DFT results

1. BaIn₂O₄ in Pnma: DFT (r2SCAN) shear modulus 63 GPa, Young's modulus 165 GPa
2. AlSbO₄ in C2/m: DFT (r2SCAN) hole self-trapping energy 1.078 eV, depth of the self-trapped hole's level 2.46 eV
3. La2PbTe in P4/mmm, (001) surface: r2SCAN+rVV10 surface energy 0.70 J/m²
4. Ag₄TeS₅ in I4/m, (001) face: DFT (r2SCAN) work function 4.87 eV